DFT results

compound & symmetry & method & remark & formation energy from the elements [eV atom⁻¹] \\
\hline
HfSi4C5 & R3m & DFT (PBEsol) & - & -0.14 \\
As2BiIn4Sb & No. 5 & TM & doubtful: it includes the strain energy of another functional's geometry & -0.03 \\